- Ni$_6$Co$_2$FeMn$_3$ [Pmm2], (001) biaxial strain, ε = -2%: MEAM (force field) mean atomic volume 11.1 Å³/atom
- NiFeCaSi$_2$ [I$\bar{4}$m2], (001) biaxial strain, ε = -3%: r2SCAN-L mean atomic volume 14.5 Å³/atom